r2SCAN meta-GGA predicts that CdSiSb$_2$ (No. 122) (remark: without LO-TO splitting) has a highest optical phonon frequency at Γ of 335 cm-1.
r2SCAN+D3(BJ) predicts that cubic antiperovskite Sr$_3$GeO has an E$_{form}$ of -1.62 eV/atom.
MACE-MPA-0 (machine-learned potential) gives CdZnS$_2$ (No. 160) (uniaxial strain ∥ [0001]: -0.8%) a ΔE vs. the undeformed cell of 0.419 meV per atom and a uniaxial normal stress (compression negative) of -0.723 GPa.
PET-OMAD-S (machine-learned potential) predicts that Sn$_7$S$_5$Se$_2$ (No. 166) has a V/N of 24.3 Å3/atom.
HSE06 hybrid DFT predicts that MgCdZn$_2$Te$_4$ (No. 111) has a theoretical E$_g$ (direct) of 2.137 eV.
DFT (PBEsol) gives BaLaAu$_2$Zn$_2$ (No. 164) (remark: without LO-TO splitting) a highest optical phonon frequency at Γ of 159 cm-1.
r2SCAN meta-GGA predicts that In$_2$Si$_2$O$_7$ (No. 12) (uniaxial strain ∥ [001]: -2%) has a minimum optical phonon frequency ω$_{min}$ at the Γ point (imaginary modes negative) of 108.3 cm-1.
HSE12 predicts that HfZr$_3$C$_2$N$_2$ (No. 47) (lattice parameters set to HfTi$_3$C$_2$N$_2$ values) has a density of electronic states g(E) within roughly 0.2 eV on either side of the Fermi level of 0.148 states/eV per atom.
HISS gives TiNb$_5$ (No. 12) a theoretical bandgap of 0.00 eV.
r2SCAN meta-GGA predicts that In2Ga2PSb3 (Cm) (at 1.5 GPa) has a V/N of 28.7 Å3/atom.
HSE06 hybrid DFT gives WRuIrRh (No. 47) a bulk modulus K of 363 GPa.
PET-MAD-S 1.6 (machine-learned potential) predicts that Y2RhPd (Fm-3m) has a V/N of 20.7 Å3/atom.
r2SCAN meta-GGA gives ScO$_2$ (No. 2) a minimum optical phonon frequency ω$_{min}$ at the Γ point (imaginary modes negative) of 98.16 cm-1.
MS-B86bl gives MgZr2Au (P4mm) a V/N of 21.2 Å3/atom.
WC gives MgCd5S4TeSe (Cm) an electron band mass of 0.12 m0.
WC predicts that Y2TeS (R3m) (remark: doubtful: the average over energy may be far from the value at the Fermi level itself, and can even change the other way) has a density of electronic states g(E) within roughly 0.2 eV on either side of the Fermi level of 0.184 states/eV per atom.
DFT (PBEsol) gives InAl$_3$N$_3$As (No. 6) (at 8 gigapascals) a theoretical bandgap of 0.00 eV.
MS1 gives SrIr$_3$Ga$_2$ (No. 191) (remark: doubtful) a density of electronic states g(E) within roughly 0.2 eV on either side of the Fermi level of 0.526 states/eV per atom.
MACE-MPA-0 (machine-learned potential) gives Ti5Cu3 (P4/mmm) a minimum optical phonon frequency ω$_{min}$ at the Γ point (imaginary modes negative) of 78.07 cm-1.
r2SCAN meta-GGA predicts that Hg2I4BrCl (P1) (remark: doubtful) has a harmonic average of the effective mass of holes over crystal directions of 2.034 m0.
HSE06 hybrid DFT predicts that La4SnGe3 (Cm) (-3% biaxial strain in the (010) plane) has a density of electronic states g(E) within roughly 0.2 eV on either side of the Fermi level of 0.696 states/eV per atom, a ΔE vs. the undeformed cell of 24.88 meV per atom and a mean in-plane stress σ$_∥$ (positive = tensile) of -4.774 GPa.
r2SCAN meta-GGA gives TiAuGa (No. 216) (-1.2% biaxial strain parallel to (001)) a crystal density of 9.511 g/cm3, an average nearest-neighbor distance of 2.613 angstrom, a minimum first-shell distance around Ga of 2.613 angstrom, a longest Ga–neighbour distance in the first coordination sphere of 2.613 angstrom and a perpendicular strain ε$_⊥$ along the (001) normal of 1.600 %.
HISS predicts that RbCl2 (C2/m) has a theoretical bandgap of 5.09 eV.
r2SCAN+D3(BJ) gives ZrTaS$_4$ (No. 8) (remark: without LO-TO splitting) a highest optical phonon frequency at Γ of 391 cm-1.
WC gives Ag$_3$NbS$_2$TeSe (No. 8) (+1% biaxial strain parallel to (001)) a theoretical E$_g$ (direct) of 1.731 eV.
HSE06 hybrid DFT gives Rb2NaInCl4 (P2/m) a frequency of the highest optical mode at Γ in the computed cell of 161.5 cm-1.
DFT (PBEsol) predicts that VIrGe (No. 216) (remark: doubtful: the gap is so narrow that the bands may be inverted) has a harmonic average of the effective mass of holes over crystal directions of 0.871 m0.
DFT (PBEsol) predicts that MoPt (No. 123) has a minimum optical phonon frequency ω$_{min}$ at the Γ point (imaginary modes negative) of 135.7 cm-1, a phonon contribution to the basal-plane electrical resistivity at 300 K of 23.23 μΩ cm, a phonon resistivity ρ$_{ph}$ parallel to c at T = 300 K of 23.32 μΩ cm, an electron-phonon coupling constant λ of 0.863 and an electronic mean free path at T = 300 K of 3.891 nm.
HSE06 hybrid DFT predicts that Si$_5$C$_2$Ge$_3$ (No. 160) has a theoretical bandgap of 0.00 eV.
r2SCAN meta-GGA gives Ta$_4$WRu$_3$ (No. 139) a density of electronic states g(E) within roughly 0.2 eV on either side of the Fermi level of 0.755 states/eV per atom.
DFT (PBEsol) predicts that CaMg$_6$Sc (No. 187) (lattice parameters set to CaMg$_6$Y values) has a phonon contribution to the basal-plane electrical resistivity at 300 K of 20.45 μΩ cm, a phonon resistivity ρ$_{ph}$ parallel to c at T = 300 K of 23.49 μΩ cm, an electron-phonon coupling constant λ of 0.281 and an electronic mean free path at T = 300 K of 7.449 nm.
DFT (PBEsol) gives CsBaHgSb (No. 216) an elastic constant C$_{44}$ of 16.00 GPa, a Poisson's ratio (Voigt–Reuss–Hill average) of 0.273, a polycrystalline longitudinal elastic wave velocity v$_l$ of 2.473 km s⁻¹, a speed of sound (shear waves, polycrystal) of 1.382 km s⁻¹ and a Debye temperature from elastic constants of 136.6 K.